Calculated properties

[r2SCAN+rVV10] (2×1)-reconstructed Si(100) surface with each dimer atom capped by a single F, etch step Br2(g) → Br (on a further Si) + Br (on a further Si), with the surface's Si-Si parted (the first reaction of Br2 near the Si-Si back bond of (*Si)SiF3; once the site has reacted with 2 F2), 1.18 nm² surface cell: change in surface-normal dipole per cell at the TS vs. the pre-reaction surface (outward positive) = 0.08 e Å, change in outward dipole moment per cell from the initial surface to the adsorbed products = 0.20 e Å
[r2SCAN+rVV10] clean InP(110), reaction NH3(g) → NH2* + H* (dissociative adsorption; NH2 goes to the In atom and H to the P atom) at two bonded surface atoms (bare In and bare P), 1.47 nm² cell: change in the cell's outward dipole with the products adsorbed, from the surface before the step = 0.44 e Å
[r2SCAN+rVV10] H-terminated Si₀.₅Ge₀.₅(100)-(2×1) with one H per dimer atom, etch step (*GeH)(*Si)2SiH + Cl2(g) → (*Si)2SiHCl + *GeHCl (Cl2 breaking the Si-Ge dimer bond), scission of the 2.46 Å bond at the Si center initially coordinated by one H (1.49 Å), two Si (2.35, 2.36 Å) and one Ge (2.46 Å), 1.22 nm² cell (remark: one random arrangement of the alloy): change in surface-normal dipole per cell at the TS vs. the pre-reaction surface (outward positive) = -0.57 e Å, Hirshfeld charge on the reacting Ge atom at the transition state = 0.10 e, Hirshfeld charge on the reacting Si atom at the transition state = 0.10 e
[r2SCAN+rVV10] (2×1)-reconstructed Ge(100) surface with each dimer atom capped by a single H, etch step (*Ge)2(*GeH)GeH + F2(g) → (*Ge)2(*GeH)GeF + HF(g) (F2 replacing H), 1.28 nm² surface cell: Δμ⊥ per cell (outward positive, post-step minus pre-step surface, any gas product gone) = -0.22 e Å
[r2SCAN+rVV10] slab of AlN(101̄0) with one OH adsorbed at each top-layer Al site and one H at each top-layer N site, etch step *Al + *NH + HCl(g) + H2O(g) → *Al-Cl + *NH-H + H2O(g) (HCl splitting its H-Cl bond over Al and NH, with H2O as the proton's relay), 0.93 nm² surface cell (remark: the surface is metastable, as it has a lower form): Δμ⊥ per cell (outward positive, post-step minus pre-step surface, any gas product gone) = -0.20 e Å
[r2SCAN+rVV10] β-Si₃N₄(0001) surface with 6.0 NH₂ groups and 6.0 NH groups per nm², etch step (*N)2(*NH)Si(OCH3) + HCl(g) → (*N)2(*NH)SiCl + CH3OH(g) (HCl replacing OCH3), 1.50 nm² surface cell: Δμ⊥ per cell (outward positive, post-step minus pre-step surface, any gas product gone) = -0.18 e Å